Ca2CrO4Cl (space group Pbcm) | r2SCAN+U | electron effective mass for density of states calculations 2.4 m_0 | conduction band effective density of states Nc at room temperature 9.3e+19 cm^-3 | E(next same-spin CB) − E(lowest CB) 0.02 eV | E_CBM(opposite spin) − E_CBM 0.88 eV | hole effective mass mh* 22 m_0 | hole density-of-states effective mass 11 m_0
YCuSeS (space group P3m1) | r2SCAN | electron effective mass for density of states calculations 3.3 m_0 | conduction band effective density of states Nc at room temperature 1.5e+20 cm^-3 | energy separation between the two lowest conduction bands 1.74 eV | hole effective mass mh* 0.71 m_0 | hole density-of-states effective mass 1.2 m_0 | hole effective density of states (Nv) at room temperature 3.2e+19 cm^-3
VNb₆Rb₂Cl₁₈ (space group No. 148) | r2SCAN+U | electron effective mass for density of states calculations 17 m_0 | conduction band effective density of states Nc at room temperature 1.8e+21 cm^-3 | E(next same-spin CB) − E(lowest CB) 0.00 eV | E_CBM(opposite spin) − E_CBM 0.00 eV | hole effective mass mh* 7.4 m_0 | hole density-of-states effective mass 4.2 m_0
UCs₂F₆ (space group No. 71) | r2SCAN+U | electron effective mass for density of states calculations 13 m_0 | conduction band effective density of states Nc at room temperature 1.2e+21 cm^-3 | E(next same-spin CB) − E(lowest CB) 0.01 eV | E_CBM(opposite spin) − E_CBM 0.93 eV | hole effective mass mh* 21 m_0 | hole density-of-states effective mass 12 m_0
ReTlKBr₆ (space group No. 163) | r2SCAN+rVV10 | electron effective mass for density of states calculations 14 m_0 | conduction band effective density of states Nc at room temperature 1.3e+21 cm^-3 | E(next same-spin CB) − E(lowest CB) 0.00 eV | hole effective mass mh* 3.5 m_0 | hole density-of-states effective mass 5.6 m_0 | hole effective density of states (Nv) at room temperature 3.3e+20 cm^-3
AgCs₂HCl₆ (space group No. 136) | r2SCAN+rVV10 | electron effective mass for density of states calculations 1.9 m_0 | conduction band effective density of states Nc at room temperature 6.5e+19 cm^-3 | energy separation between the two lowest conduction bands 0.00 eV | hole effective mass mh* 2.2 m_0 | hole density-of-states effective mass 4.6 m_0 | hole effective density of states (Nv) at room temperature 2.5e+20 cm^-3
GaPuO₆H₂ (space group No. 2) | r2SCAN | electron effective mass for density of states calculations 8.5 m_0 | conduction band effective density of states Nc at room temperature 6.2e+20 cm^-3 | E(next same-spin CB) − E(lowest CB) 0.03 eV | hole effective mass mh* 2.3 m_0 | hole density-of-states effective mass 2.4 m_0 | hole effective density of states (Nv) at room temperature 9.5e+19 cm^-3
CoSmH₆ (space group No. 166) | r2SCAN | electron effective mass for density of states calculations 2.2 m_0 | conduction band effective density of states Nc at room temperature 8.4e+19 cm^-3 | energy separation between the two lowest conduction bands 2.61 eV | hole effective mass mh* 5.0 m_0 | hole density-of-states effective mass 11 m_0 | hole effective density of states (Nv) at room temperature 9.5e+20 cm^-3
GaAgSrF₆ (space group No. 163) | r2SCAN | electron effective mass for density of states calculations 0.54 m_0 | conduction band effective density of states Nc at room temperature 9.9e+18 cm^-3 | energy separation between the two lowest conduction bands 1.93 eV | hole effective mass mh* 8.7 m_0 | hole density-of-states effective mass 21 m_0 | hole effective density of states (Nv) at room temperature 2.3e+21 cm^-3
CrAlSc₂O₆ (space group No. 146) | r2SCAN+U | electron effective mass for density of states calculations 29 m_0 | conduction band effective density of states Nc at room temperature 3.9e+21 cm^-3 | E(next same-spin CB) − E(lowest CB) 0.00 eV | hole effective mass mh* 9.3 m_0 | hole density-of-states effective mass 14 m_0 | hole effective density of states (Nv) at room temperature 1.3e+21 cm^-3
UZnKN₃ (space group No. 11) | r2SCAN | electron effective mass for density of states calculations 8.1 m_0 | conduction band effective density of states Nc at room temperature 5.8e+20 cm^-3 | energy separation between the two lowest conduction bands 0.19 eV | hole effective mass mh* 1.6 m_0 | hole density-of-states effective mass 3.1 m_0 | hole effective density of states (Nv) at room temperature 1.4e+20 cm^-3
K2ZnSiSe4 (space group Fddd) | r2SCAN+rVV10 | electron effective mass for density of states calculations 1.1 m_0 | conduction band effective density of states Nc at room temperature 2.8e+19 cm^-3 | energy separation between the two lowest conduction bands 0.06 eV | hole effective mass mh* 1.4 m_0 | hole density-of-states effective mass 1.5 m_0 | hole effective density of states (Nv) at room temperature 4.8e+19 cm^-3
CsSbSiS₄ (space group No. 11) | r2SCAN+rVV10 | electron effective mass for density of states calculations 0.90 m_0 | conduction band effective density of states Nc at room temperature 2.1e+19 cm^-3 | energy separation between the two lowest conduction bands 0.43 eV | hole effective mass mh* 2.2 m_0 | hole density-of-states effective mass 3.4 m_0 | hole effective density of states (Nv) at room temperature 1.5e+20 cm^-3
Fe₂TlCsI₈ (space group No. 147) | r2SCAN+U+rVV10 | electron effective mass for density of states calculations 11 m_0 | conduction band effective density of states Nc at room temperature 9.6e+20 cm^-3 | E(next same-spin CB) − E(lowest CB) 0.00 eV | hole effective mass mh* 3.5 m_0 | hole density-of-states effective mass 5.3 m_0 | hole effective density of states (Nv) at room temperature 3e+20 cm^-3
Ti₂AlO₄ (space group No. 82) | r2SCAN+U | electron effective mass for density of states calculations 3.0 m_0 | conduction band effective density of states Nc at room temperature 1.3e+20 cm^-3 | E(next same-spin CB) − E(lowest CB) 0.09 eV | hole effective mass mh* 11 m_0 | hole density-of-states effective mass 16 m_0 | hole effective density of states (Nv) at room temperature 1.7e+21 cm^-3
Ba5Sb2OS (space group P4/mmm) | r2SCAN+rVV10 | electron effective mass for density of states calculations 0.34 m_0 | conduction band effective density of states Nc at room temperature 5.1e+18 cm^-3 | energy separation between the two lowest conduction bands 0.34 eV | hole effective mass mh* 0.36 m_0 | hole density-of-states effective mass 0.85 m_0 | hole effective density of states (Nv) at room temperature 2e+19 cm^-3